Simulation summary

(100) face of Si$_{0.5}$Ge$_{0.5}$, 2×1 reconstructed and covered with one hydrogen per dimer atom, after gaining 4.9 HCl units per square nanometer, recoil ejection of GeH2 from the surface, kick along the outward normal to the group GeH2 as a whole, which has 1 Ge-Si and 1 Ge-Ge bonds to the surface and whose Ge lies 3.36 Å below the highest atom, 1.22 nm² cell at 0 K by r2SCAN molecular dynamics (remark: not checked against measurements) => outward kinetic energy left to the GeH2 once it has escaped (estimated after a recoil of 5.831 eV) 0.15 eV, outward kinetic energy left to the GeH2 once it has escaped (estimated after a recoil of 6.468 eV) 1.03 eV